* diamond(111), with one H on each top C atom, Mo atom (in ClMoO2; bonded to 2 O and Cl, and to C of the surface) of the adsorbed product of the step C-H* + MoO2Cl2 → C-MoO2Cl* + HCl, coverage 1.14 per nm²: r2SCAN on r2SCAN+rVV10 geometries (remark: the product may have lower forms; less sure, as electrons probably drifted into a level that the hole pulls down) Bader charge of Mo (with the core hole, counting its charge) 1.94 e, adsorbate's gain of Bader electrons with the core hole (which overstates the charge transfer) 0.69